First-principles data

According to harmonic transition-state theory on r²SCAN+rVV10//rev-vdW-DF2, the reaction Ni(CH2CHCH2)(CH2CHCH)* → Ni(CH2CHCH2)* + CH2CHCH* on Al-terminated Ni2Al3(10-11) (remark: the same calculation in rev-vdW-DF2 missed its lab check on barriers; the saddle has no imaginary mode on a rigid slab; the barrier may be far too high, as the path may not begin at the reactant's lowest pose) has a log10 of the forward rate constant in s⁻¹ (200 °C) of 8.3, a log10 of the forward rate constant in s⁻¹ (300 °C) of 9.2, a log10 of the forward rate constant in s⁻¹ (400 °C) of 9.9 and a log10 of the backward rate constant in s⁻¹ (300 °C, per site at unit coverages) of 8.0.
According to HSE06 hybrid DFT, Al on Si's site next to interstitial F in 4H-SiC in P63mc (4H polytype, charge -1, spin 1/2, on the hexagonal site of Si, about C1 symmetry, nucleus: Si with 1 F at 1.83 Å and 4 C at 1.90 to 1.93 Å, 1.9 Å from the atom with the most spin) (remark: this charge is never the stable one; the isotropic part lacks core polarization) has an isotropic ²⁹Si hyperfine coupling a of 21.1 MHz and an axial ²⁹Si hyperfine coupling b (A∥ = a + 2b) of 0.81 MHz.
At the r²SCAN+rVV10 level, the reaction N-H* + N-Zr(NMe2)3* → (N)2Zr(NMe2)2* + HNMe2 (later ligand exchange; following N-H* + Zr(NMe2)4 → N-Zr(NMe2)3* + HNMe2; the grafted Zr is bonded to one NH and one NH2 of the surface) on β-Si3N4(0001) with 6.0 NH2 and 6.0 NH per nm² (1.50 nm² cell) (remark: not checked against measurements; may be largely strain) shows a reaction energy (to the separated products) of 0.73 eV, a reaction energy (to the adsorbed products, before desorption) of -0.01 eV and a desorption energy of the gaseous product of 0.74 eV.
According to CCSD(T)//ωB97X-D3(BJ), the vapor-phase elimination of atomic Cl from SeCl(NiPr$_{2}$) to give Se(NiPr$_{2}$) (remark: not checked against measurements) has a bond dissociation energy at 0 K of 2.49 eV.
According to LAK on r²SCAN geometries, an O atom (bonded to 3 In and 1 Ga at 1.86 to 2.61 Å) in amorphous In-Ga-Zn oxide (In:Ga:Zn = 10:1:1) (defect-free, quenched sample 5) (remark: such values missed their lab check; a learned potential made the glass) has a quadrupole coupling C_Q of ¹⁷O of 2.44 MHz.
According to harmonic transition-state theory on rev-vdW-DF2, the reaction (CH3)3CNH2* → CH3C(CH2)(CH3)NH2* + H* on Mo(110) precovered with 2.3 acac per nm² (1.75 nm² cell, acac: acetylacetonate) (remark: this method missed its lab check on clean surfaces' barriers; the layer has a lower arrangement that the search missed; may be too fast, as any rise to the separated fragments isn't counted) has a log10 of the forward rate constant in s⁻¹ (200 °C) of 6.5, a log10 of the forward rate constant in s⁻¹ (300 °C) of 7.6 and a log10 of the forward rate constant in s⁻¹ (400 °C) of 8.4.
At the PW6B95-D3(BJ)//ωB97X-D3(BJ) level, the gas-phase abstraction Ga(C2H5)3 + O → Ga(C2H4)(C2H5)2 + OH (remark: the same calculation in ωB97M-V missed its lab check on activation energies; the saddle lies below the separated products) shows an activation enthalpy at 298 K (from separated reactants, triplet path) of -116.0 kJ/mol.
At the r²SCAN+rVV10 level, one Cl2 molecule in normal-density amorphous SiO$_{2}$ generated by bond switching (at one cell's bottleneck, in a ring of 8 Si and 8 O atoms, centred 2.08 Å from the nearest atom of the undisturbed glass, closest contact Cl to O 2.68 Å, at the transition state) (remark: the glass is a bond-switching model) shows a harmonic wavenumber of the guest with the glass held still (highest mode) of 540 cm-1, a harmonic wavenumber of the guest with the glass held still (2nd highest mode) of 260 cm-1, a harmonic wavenumber of the guest with the glass held still (3rd highest mode) of 240 cm-1, a harmonic wavenumber of the guest with the glass held still (4th highest mode) of 100 cm-1 and a harmonic wavenumber of the guest with the glass held still (5th highest mode) of 80 cm-1.
According to DD-r²SCAN, a Se substitutional on O in m-zirconium(IV) oxide (3-fold Zr-coordinated O site, mean distance 2.09 Å, total magnetic moment 0 μB for q = +2 and 1 μB for q = +1, metastable configuration for q = +2) (remark: it has rearranged away from the named sites; one charge is never the lowest (negative U); such values missed their lab check) has a vertical emission energy if radiative (electron capture at charge +2) of 1.02 eV and a vertical photoionization energy (electron release from charge +1) of 5.08 eV.
According to ωB97M-V//ωB97X-D3(BJ), the gas-phase ligand exchange TaHF4 + BH3 → TaH2F3 + BH2F (remark: not checked against measurements) has a reaction enthalpy at 298 K of 36.1 kJ/mol, a Gibbs energy of reaction at 100 °C and 1 bar of 30.9 kJ/mol, a Gibbs energy of reaction at 200 °C and 1 bar of 29.6 kJ/mol, a Gibbs energy of reaction at 300 °C and 1 bar of 28.5 kJ/mol and a Gibbs energy of reaction at 400 °C and 1 bar of 27.5 kJ/mol.
At the r²SCAN with semicore states level, an O atom (bonded to 4 Zn at 1.91 to 2.01 Å) in amorphous ternary oxide containing indium and zinc in a mole ratio of 2 to 1 (sample 8, generated by quenching, no defect introduced) (remark: such values missed their lab check; a learned potential made the glass) shows a quadrupole coupling C_Q of ¹⁷O of 2.37 MHz.
At the DD-PBE0 on HSE06 geometries level, a Re substitutional on Ga in β-gallium sesquioxide in C2/m, No. 12 (charge +3, spin 1/2, on the Ga site with 6 O at a mean 2.00 Å, about Cs symmetry, nucleus: O with 1 Re at 1.89 Å and 2 Ga at 1.96 Å, 1.89 Å from the atom with the most spin) shows an isotropic ¹⁷O hyperfine coupling a of 2.52 MHz, an axial ¹⁷O hyperfine coupling b (A∥ = a + 2b) of 2.41 MHz, a quadrupole coupling eQVzz/h of ¹⁷O of 3.40 MHz and a net spin on the atom (in its Voronoi cell) of -0.013 electrons.
At the r2SCAN meta-GGA level, the Os$_{2}$Al$_{3}$-type Ru$_{2}$Al$_{3}$(110)–hcp Ru(0001)–Os$_{2}$Al$_{3}$-type Ru$_{2}$Al$_{3}$(110) trilayer with 4 atomic planes of Ru (stacking sequence from the bottom, 3:15:3 surface-cell match, coherency strain at most 2.3%, relative azimuthal rotation of close-packed rows between neighbours 25° then 25°) (remark: this method missed its lab check; an idealized interface) shows a work of adhesion (between the lower Ru2Al3 and the Ru) of 4.01 J/m².
At the r2SCAN meta-GGA level, an O atom (bonded to 2 Ga and 2 Zn; to 2 Ga and 1 Zn without the defect; 3.27 Å from the defect) at an O vacancy (charge 0; the missing O was bonded to 2 Ga and 2 Zn; nearest metals Ga at 1.5 Å, Ga at 1.6 Å, Zn at 2.5 Å, Zn at 2.8 Å and Zn at 3.3 Å) in amorphous In-Ga-Zn oxide (In:Ga:Zn = 1:1:4) (remark: such values missed their lab check; a learned potential made the glass; includes a lasting rearrangement of the glass) shows a quadrupole coupling C_Q of ¹⁷O of 3.96 MHz and a field-gradient asymmetry η of 0.66.
At the HSE06 hybrid DFT level, a Cr substitutional on Si in sinoite (disilicon dinitride oxide) (charge -1, spin 3/2, about C1 symmetry, nucleus: N with 2 Si at 1.67 to 1.68 Å and 1 Cr at 1.91 Å, 1.91 Å from the atom with the most spin) shows a net p spin on the atom (in its PAW sphere) of -0.005 electrons.
According to rev-vdW-DF2, solid Sn(S2CNEt2)4 (molecular crystal, space group C2/c, 2 formula units per primitive cell) (remark: this method missed its lab check on differences between like compounds; melting and decomposition are ignored; this method overstates metal-organics' vapor pressures, on average over tenfold; this functional's sublimation energies depend on the pseudopotentials) has a log10 of the vapor pressure in Pa (25 °C) of -21.9, a log10 of the vapor pressure in Pa (325 °C) of 0.1, a log10 of the vapor pressure in Pa (375 °C) of 1.8, a log10 of the vapor pressure in Pa (425 °C) of 3.2 and a sublimation temperature at a vapor pressure of 1 Torr of 659 K.
At the HSE06 on r²SCAN geometries level, an In atom (neighbours O at 2.09, 2.13, 2.15, 2.20 and 2.26 Å; nearest metal Zn at 3.15 Å; 2.28 Å from the defect) at an O vacancy with one H 2.9 Å away (charge 0; as H on metal; the missing O was bonded to 3 In and 1 Zn; the metals nearest to the vacant site are In at 2.1 Å, In at 2.2 Å, Zn at 2.3 Å, In at 2.3 Å and In at 3.6 Å) in amorphous 4:1:1 indium-gallium-zinc oxide (remark: a learned potential made the glass; it may ionize in a larger cell; this form is never the stable one in HSE06) shows a net s spin on the atom (in its PAW sphere) of 0.008 electrons, a net p spin on the atom (in its PAW sphere) of 0.002 electrons and a net d spin on the atom (in its PAW sphere) of 0.002 electrons.
At the CCSD(T)//ωB97X-D3(BJ) level, the gas-phase dissociative electron attachment e⁻ + GaH(NMe2)2 → GaH(NMe2)⁻ + NMe2 (remark: not checked against measurements) shows a thermochemical threshold energy at 0 K of 1.99 eV.
According to r²SCAN-D4//ωB97X-D3(BJ), the gas-phase dissociative ionization e⁻ + AsMe2(NEt2) → AsMe2 + NEt2⁺ (rearranged) + 2 e⁻ (remark: not checked against measurements) has a thermochemical threshold energy at 0 K of 7.35 eV.
According to r²SCAN ΔSCF on HSE06 geometries, a Si atom (bonded to 1 H at 1.70 Å and 4 Si at 2.33 to 2.53 Å; bonded to the added H; 7.9 Å into the Si from the interface) at interstitial H (charge -1; 8.5 Å into the Si from the interface) in a stack of SiO$_{2}$/Si(111) interface (remark: atoms' shifts narrowly missed their lab check; one small model of the interface; the frozen core made Si's shifts 12% too large in test molecules) has a core-level Si 2p binding-energy shift (relative to the mean line inside the Si without the defect) of -0.52 eV.
At the r²SCAN+rVV10//rev-vdW-DF2 level, the reaction HCHO* → CH2* + O* on Rh(111) precovered with 1.9 acac per nm² (1.57 nm² cell, acac: acetylacetonate) (remark: the same calculation in rev-vdW-DF2 missed its lab check on clean surfaces' barriers; the slab's lower magnetic state isn't used; the clean surface's cell may differ in width) shows an energy of the transition state less that on the clean surface, both relative to the gas of 0.05 eV.
According to r²SCAN ΔSCF, an In atom (with a share of the trapped electrons; neighbours O at 2.10, 2.10, 2.21, 2.32 and 2.33 Å; nearest metal In at 2.89 Å; 2.29 Å from the defect) at an O vacancy (charge 0; the missing O was bonded to 3 In and 1 Zn; nearest metals In at 1.8 Å, Zn at 2.1 Å, In at 2.3 Å, In at 2.3 Å and Ga at 3.3 Å) in amorphous In-Ga-Zn oxide (In:Ga:Zn = 2:1:1) (remark: not checked against measurements; a learned potential made the glass) has a core-level In 3d binding-energy shift (relative to its element's mean in the defect-free film) of -0.27 eV.
According to RPBE//rev-vdW-DF2, CH$_{3}$CH(CH$_{3}$)O-precovered (3.6 nm⁻²), Al-terminated Al$_{3}$Ti(110) with adsorbed Al(CH$_{3}$)$_{2}$Cl (lateral cell area: 1.4 nm²) (remark: the same calculation in rev-vdW-DF2 missed its lab check on clean surfaces; the layer rearranges into a higher form than its reference, and a lower one may exist; an adsorbed state may be short-lived; an adsorbate has partly split; it binds differently on the clean surface) has a change in adsorption energy from the clean surface (positive if weaker) of 0.93 eV.
At the r²SCAN on r²SCAN+rVV10 geometries level, a C atom (in C8H13Pt; bonded to 3 H and C) of the adsorbed product of the step Pt(MeCp)Me3 → Pt(MeCp)Me2* + Me* on adsorbate-free Cu (111) facet (surface concentration Γ = 1.14 nm⁻²) (remark: the product may have lower forms; the hole is probably overscreened in this small cell; a charge-transfer final state, so the main line may lie higher) shows a Bader charge of C (with the core hole, counting its charge) of -1.12 e and an adsorbate's gain of Bader electrons with the core hole (which overstates the charge transfer) of 0.61.